[DFT-PBE] NiAs-type scandium monotelluride, (0001) in-plane biaxial strain of +3%: near-Fermi-level density of states (DOS, window half-width ≈ 0.2 eV) = 0.814 states/eV per atom, strain energy = 7.802 meV/atom, mean in-plane stress σ∥ (positive = tensile) = 1.679 GPa
[PET-OMat-S (machine-learned potential)] AgAl₃Ni₂ (P2/m): volume = 13.7 Å^3/atom
[DFT-PBEsol] Al₂As₄Ga₃Sb (R3m): unit cell dimension a = 4.074 Å, unit-cell parameter c = 49.96 Å, calculated density = 4.748 g/cm3, mean nearest-neighbour distance = 2.470 Å, shortest Al–X distance (X in the first shell) = 2.468 Å, longest Al–X distance (X = first-shell neighbor) = 2.661 Å
[GFN1-xTB (tight binding)] Ge3Si (C2/m), +1.6% biaxial strain in the (100) plane, other dimensions held (remark: doubtful: the gap is so narrow that the bands may be crossed or inverted): calculated electronic band gap = 0.14 eV